First-principles data

CHCC(ads) → CH(ads) + C2(ads) on η2-phase CuAl(001), Al/Cu-terminated, Miller indices referred to axes b < c < a by optB88-vdW//rev-vdW-DF2 (remark: not checked against measurements) → reaction energy at infinite separation of the adsorbed species 0.52 eV
clean GaAs(001)-β2(2×4), reaction Sb(CH3)3(g) → Sb(CH3)2* + CH3* (dissociative adsorption) at the two atoms of one dimer (bare As and bare As), the dimer is a top one, 2.55 nm² cell by HSE06-D3(BJ)//r2SCAN+rVV10 (remark: not checked against measurements) → reaction energy relative to the separated reactants 0.58 eV, reaction energy relative to the separated reactants, product at the best site found -0.81 eV